| formula | case | theory | remark | segregation energy from a substitutional site in bulk Cu (negative if bound) [eV] |
|---|---|---|---|---|
| F at the Σ27 (115)[1-10] symmetric tilt grain boundary in fcc Cu | substituting for Cu 3.1 Å from the boundary plane, one solute atom per 1.00 nm² | r²SCAN | this method missed its lab check | -0.37 |
| iron at the coincidence-lattice interface of copper (111) with the titanium-terminated (111) face of TiN | substituting on the most open Cu site, one solute atom per 0.66 nm², matched at 4:3 surface cells, rotated by 30°, TiN strained by -2.4% and -2.4% | r²SCAN | not checked against measurements; an idealized interface, with no sites tried inside the TiN | -0.35 |